Computed values

* 3C-SiC (space group F-43m), (001) in-plane biaxial strain of +0.5%: PBEsol E<sub>strained</sub> − E<sub>unstrained</sub> 0.668 meV/atom, average in-plane stress (tensile positive) 2.112 GPa
* KYSi<sub>2</sub>O<sub>6</sub> (space group I-42m): MACE-MPA-0+D3(BJ) (machine-learned potential) E<sub>form</sub> -2.86 eV per atom
* YCl (yttrium chloride) (space group R-3m): rev-vdW-DF2 (remark: doubtful: the average over energy may be far from the value at the Fermi level itself, and can even change the other way) DOS within ~0.2 eV of E<sub>F</sub> 1.662 states/eV per atom
* V-Sn compound VSn<sub>2</sub> (space group P6<sub>4</sub>22): PBEsol magnetic moment per atom 0.14 μB per atom